First-principles data

According to G0W0+BSE, BaSrScNbO6 (Cm, No. 8) (+0.5% isotropic strain within the (001) plane) has an exciton binding energy (lowest direct state) of 0.547 eV and an index of refraction at 589 nm (excitons included) of 2.228.

At the HSE06+BSE level, SrCaW2O8 (I-4, No. 82) shows an exciton binding energy (lowest direct state) of 1.698 eV, an energy of the first bright exciton of 4.575 eV and an index of refraction at 589 nm (excitons included) of 1.993.